DFT results

- InGaZnO₄ (amorphous), O atom (bonded to 2 Ga and 1 Zn; 2.80 Å from the defect) at an O vacancy (charge 0; the missing O was bonded to 1 In and 3 Ga; nearest metals Ga at 1.8 Å, Ga at 2.3 Å, Ga at 2.3 Å, In at 2.4 Å and Ga at 3.6 Å): r2SCAN (remark: not checked against measurements; a learned potential made the glass; it may ionize in a larger cell; with the core hole its sign may differ) initial-state O 1s core-level shift (CLS) from the mean O binding energy in the defect-free film -0.15 eV, change in the atom's initial-state O 1s binding energy on introducing the defect -0.14 eV